Calculated properties

1. trifluoroacetylacetone (enol) adsorbed on bare Co(0001), molecular adsorption, coverage 1.19 nm⁻²: rev-vdW-DF2 shortest adsorbate–surface C–Co distance 1.96 Å